## (010)-oriented LiSbSr surface (space group Pnma), film 7.1 angstroms in thickness
PET-OMAD-S (machine-learned potential) results
surface energy: 0.68 J/m²

## (100)-oriented ordered Hf0.5Ti0.5O2 surface (space group C2/m), film 10.1 angstroms in thickness
PET-OMAD-S (machine-learned potential) results
surface energy: 1.04 J/m²

## (010)-oriented ordered YSc1.5Al0.5N3 surface (space group C2/m), film 9.7 angstroms in thickness
r²SCAN results
surface energy: 2.34 J/m²

## (100)-oriented FeNi surface (space group P4/nmm), film 3.7 angstroms in thickness
MACE-MPA-0 (machine-learned potential) results
surface energy: 2.41 J/m²

## LiGaSe2 (lithium gallium selenide) (space group R3m), (11-20) face, film 12.2 angstroms in thickness
PET-OMAD-S+D3(BJ) (machine-learned potential) results
surface energy: 0.48 J/m²

## (0001)-oriented Al3Cu2 surface (space group P-3m1), film 10.0 angstroms in thickness
PBEsol results
surface energy: 1.38 J/m²

## (10-10)-oriented wurtzite zinc oxide surface (space group P63mc), film 5.6 angstroms in thickness
PBE+D3(BJ) results
remark: doubtful: it includes the strain energy of another functional's geometry
surface energy: 1.11 J/m²

## (001)-oriented α-cristobalite germanium dioxide surface, film 9.1 angstroms in thickness
SCAN results
remark: doubtful: it includes the strain energy of another functional's geometry
surface energy: 1.65 J/m²

## (100)-oriented As2Pd2Sr surface (space group P4/nmm), film 6.6 angstroms in thickness
PET-OMAD-S (machine-learned potential) results
surface energy: 0.76 J/m²

## (110)-oriented CoNiSi4 surface (space group I41/amd), film 5.7 angstroms in thickness
PBE results
surface energy: 1.58 J/m²

## (110)-oriented CoFe2Mn surface (space group P4/mmm), film 3.9 angstroms in thickness
MEAM (force field) results
surface energy: 1.97 J/m²

## (110)-oriented γ''-iron mononitride surface, film 8.9 angstroms in thickness
SevenNet-0 (machine-learned potential) results
surface energy: 1.08 J/m²

## (0001)-oriented hexagonal close-packed nickel surface, film 4.0 angstroms in thickness
PBE results
remark: doubtful: it includes the strain energy of another functional's geometry
surface energy: 1.76 J/m²
measured: Ni (Fm-3m): mean surface energy = 2.385 J/m² (high temperature, printed temperature unit doubtful)

## Pd (space group Fm-3m), (001) surface, 5.9 Å film
PBE results
surface energy: 1.55 J/m²
measured: Pd (fcc, Fm-3m): mean surface energy = 2.1 J/m²

## white tin (tin), (110) face, film 12.6 angstroms in thickness
PBE results
surface energy: 0.51 J/m²
measured: Sn (I41/amd): mean surface energy = 0.685 J/m² (in Sn vapour, wire stretching)

## (100)-oriented ordered In0.5Ga0.5P surface (space group Pmn21), film 4.0 angstroms in thickness
PBEsol results
surface energy: 0.56 J/m²